compound & space group & system & method & result \\
\hline
Al2GaBAs4 & P-42m & -1.2% biaxial strain in the (001) plane & LDA & hole effective mass (harmonic mean over directions) 0.239 m_e \\
C15 ZrMn2 & Fd-3m & no spin & PBE & unit-cell parameter a 6.994 Å; calculated density 7.809 g/cm³; average nearest-neighbor distance 2.615 Å \\
tetragonal ordered Sc$_{0.25}$Ga$_{0.5}$Al$_{0.25}$N & P$\bar{4}$2m, no. 111 & - & MACE-MPA-0+D3(BJ) (machine-learned potential) & ΔH$_f$ -1.06 eV atom⁻¹ \\
rock-salt GaN & Fm-3m & - & PBEsol & total energy per atom referenced to the wurtzite (B4) structure 438.6 meV/atom \\